Calculations on an In atom (neighbours O at 2.08, 2.08, 2.09, 2.20 and 2.28 Å; nearest metal Zn at 3.09 Å; 4.31 Å from the defect) at an O vacancy holding one H (charge 0; as H on metal; the missing O was bonded to 2 In and 2 Zn; nearest metals In at 2.0 Å, Zn at 2.2 Å, Zn at 2.2 Å, In at 2.2 Å and Ga at 2.7 Å) in amorphous InGaZnO4 of low density (5.24 g/cm³) with DFT (r2SCAN) (remark: a learned potential made the glass; it may ionize in a larger cell; this form is never the stable one in HSE06) yield an integrated s spin density within the atom's PAW sphere of 0.005 electrons, a spin-up minus spin-down p occupancy of the atom's PAW sphere of 0.003 electrons and a d-orbital spin population in the atom's PAW sphere of 0.001 electrons.